Within LAK on r2SCAN geometries, a Zn atom (bonded to 4 O; 2.85 Å from the defect) at an O vacancy holding one H (charge +1; as H on metal; the missing O was bonded to 2 In and 2 Zn; nearest metals In at 1.8 Å, In at 2.1 Å, Zn at 2.4 Å, Zn at 2.7 Å and Zn at 2.9 Å) in amorphous phase of In-Ga-Zn-O with 5:1:6 cation stoichiometry (remark: such values missed their lab check; a learned potential made the glass; includes a lasting rearrangement of the glass; the sign means little, as η is near 1) is found to have a C_Q (e²qQ/h) of ⁶⁷Zn of 13.6 MHz. A C atom (in C5H7CuO2; bonded to H and 2 C, and to 2 W of the surface) of the adsorbed product of the step Cu(acac)2 → Cu(acac)* + acac* on pristine W(110) (coverage 0.88 per nm²) was studied in PBEsol ΔSCF on r2SCAN+rVV10 geometries (remark: not checked against measurements; the product may have lower forms), where its C 1s BE shift from C with 4 bonded H neighbors in CH$_4$ vapor (WF of the adsorbate-free surface added) equals -1.34 eV.